DFT results

Calculations on a Rb-for-Ba substitution (Rb_Ba) (12-fold site) in Ba₄As (R3̄m) (1 in 28) with HSE yield a N(E) within ~0.4 eV of EF of 0.868 states/eV per atom.
Calculations on a neutral interstitial O atom (Oᵢ) in Rh₃Cr₂ (I4/mmm) (25-atom cell) with GGA-PBEsol yield a N(E) within ~0.4 eV of EF of 0.957 states/eV per atom.
With GGA-PBEsol, we obtain for Si substituting for Al in CaScAu4Al2 (R-3m) (1 in 8) a N(E) within ~0.4 eV of EF of 0.392 states/eV per atom.
Calculations on a neutral vacancy on the Zr sublattice (V_Zr) (13-fold site) in ZnAgZr₄ (P4/mmm) (24-atom cell) with r2SCAN+D3(BJ)-ATM+SOC yield a N(E) within ~0.4 eV of EF of 0.756 states/eV per atom.
Calculations on a neutral Pd-on-Nb antisite defect (Pd_Nb) (next to 9 Nb and 5 Pd) in Pd₂Nb₅ (I4/mmm) (35-atom cell) with GGA-PBEsol yield a N(E) within ~0.4 eV of EF of 0.928 states/eV per atom.
Calculations on an Al-for-Ga substitution (Al_Ga) in Ga₂ZnMgSr (I4̄m2) (25% Al) with GGA-PBEsol yield a N(E) within ~0.4 eV of EF of 0.430 states/eV per atom.
Calculations on Ga₄NiCa (Pmma) with r²SCAN yield a N(E) within ~0.4 eV of EF of 0.287 states/eV per atom.
With r²SCAN, we obtain for NiAg7Al8 (Pm-3m) a N(E) within ~0.4 eV of EF of 0.353 states/eV per atom.
With GGA-PBEsol, we obtain for HfZr4Nb2N7 (Cm) a N(E) within ~0.4 eV of EF of 0.341 states/eV per atom.
Calculations on AgRuSc₄ (P4/mmm) with HISS yield a N(E) within ~0.4 eV of EF of 0.478 states/eV per atom.
With LDA, we obtain for Ni₄Y₂GeSb₃ (C222) a N(E) within ~0.4 eV of EF of 0.459 states/eV per atom.
With BEEF-vdW, we obtain for Bi₄In₈SeS₃ (C222) a N(E) within ~0.4 eV of EF of 0.327 states/eV per atom.
With GGA-PBEsol, we obtain for a Ru-for-Hf substitution (Ru_Hf) in Ni₂HfSi₂ (I4/mmm) (1 in 5) a N(E) within ~0.4 eV of EF of 0.522 states/eV per atom.
Calculations on ordered Cu₃In₀.₅Ga₀.₅ (P6̄m2) with HISS yield a N(E) within ~0.4 eV of EF of 0.236 states/eV per atom.
Calculations on a neutral N interstitial in CaScS2 (R-3m) (28-atom cell) with AM05 yield a N(E) within ~0.4 eV of EF of 0.340 states/eV per atom.
Calculations on a Zn-for-Al substitution (Zn_Al) (next to 6 Al, 2 Mo, 2 Rh and 2 W) in Al₅RhMoW (P4/mmm) (1 in 20) with r²SCAN yield a N(E) within ~0.4 eV of EF of 0.604 states/eV per atom.
With vdW-DF3-opt2, we obtain for a Pb-for-Al substitution (Pb_Al) (12-fold site) in Al₃Co₃Ti₂ (P4mm) (1 in 12) a N(E) within ~0.4 eV of EF of 0.652 states/eV per atom.
Calculations on a neutral vacancy on the Y sublattice (V_Y) in Ga₄InRhY (P4/mmm) (28-atom cell) with HSE yield a N(E) within ~0.4 eV of EF of 0.279 states/eV per atom.
Calculations on a neutral Pd vacancy (site 1 of 4) in HfPd9Sn2 (P4/mmm) (24-atom cell) with r²SCAN yield a N(E) within ~0.4 eV of EF of 0.247 states/eV per atom.
Calculations on Al₂CuNiCo (P3m1) with BLYP yield a N(E) within ~0.4 eV of EF of 0.577 states/eV per atom.
Calculations on H substituting for N in CrNbCN (P4/mmm) (1 in 8) with r²SCAN yield a N(E) within ~0.4 eV of EF of 0.332 states/eV per atom, a total magnetization of the cell of 0.001 Bohr magnetons and a largest atomic spin magnetic moment of 2.691 Bohr magnetons.
With HSE, we obtain for a Hf-for-Ti substitution (Hf_Ti) in IrTiSc (P31m) (1 in 9) a N(E) within ~0.4 eV of EF of 0.720 states/eV per atom.
Calculations on a neutral vacancy on the Sn sublattice (V_Sn) (site 4 of 5) in Sn₅Cu₂AgAu₄ (P3m1) (36-atom cell) with HISS (remark: doubtful) yield a N(E) within ~0.4 eV of EF of 0.299 states/eV per atom.
With OFR2, we obtain for a neutral vacancy on the Nb sublattice (V_Nb) (next to 2 Nb and 6 Ru) in RuNb₂ (P3̄m1) (54-atom cell) a N(E) within ~0.4 eV of EF of 0.615 states/eV per atom.
Calculations on a neutral interstitial H atom (Hᵢ) in Ga₂Hf₈C₃N₃ (P3̄m1) (48-atom cell) with r2SCAN+D3(BJ)-ATM yield a N(E) within ~0.4 eV of EF of 0.220 states/eV per atom.
Calculations on Al₄Pt₂WTi (Pmm2) with r²SCAN yield a N(E) within ~0.4 eV of EF of 0.494 states/eV per atom.
With HSE, we obtain for Sn₂AuCo (P3̄m1) a N(E) within ~0.4 eV of EF of 0.400 states/eV per atom.
Calculations on a Cd-for-Al substitution (Cd_Al) in Al₂RuNb (P4/mmm) (5% Cd) with GGA-PBEsol yield a N(E) within ~0.4 eV of EF of 0.599 states/eV per atom.
With LDA+U, we obtain for a Co-for-Fe substitution (Co_Fe) in skutterudite Fe₄EuP₁₂ (1 in 8) a N(E) within ~0.4 eV of EF of 0.522 states/eV per atom, a spin polarization near the Fermi level of 9.48 %, a total magnetization of the cell of 12.82 Bohr magnetons and a largest atomic spin magnetic moment of 6.540 Bohr magnetons.
With GGA-PBEsol, we obtain for a neutral vacancy on the Al sublattice (V_Al) (next to 3 Al, 12 Co and 1 Nb) in Al₂Co₈MoNb (P3m1) (36-atom cell) a N(E) within ~0.4 eV of EF of 1.312 states/eV per atom, a spin polarization near the Fermi level of -7.39 % and a largest atomic spin magnetic moment of 0.818 Bohr magnetons.
With HSE, we obtain for a C-for-B substitution (C_B) (5-fold site) in Rh₈Sr₃B₆ (Fmmm) (1 in 12) a N(E) within ~0.4 eV of EF of 0.187 states/eV per atom.
Calculations on a neutral interstitial O atom (Oᵢ) in Rh₃Ta₂ (Fdd2) (30-atom cell) with r²SCAN yield a N(E) within ~0.4 eV of EF of 0.585 states/eV per atom.